Simulation summary

4H-SiC, Gd_C center, 4H polytype, quasi-cubic (k) C site, charge +2, 1 unpaired electron, Gd relaxed off the site, no free-carrier scattering, 1e20 defects/cm³, averaged over directions; r2SCAN + T-matrix and Boltzmann transport (remark: this method missed its lab check on dopants that give free carriers; leaves out scattering by the defect's spin or reorientation; may not be converged in the phonon mesh); phonon thermal conductivity at 300 K with the defect's mass mismatch but unchanged force constants 141 W m-1 K-1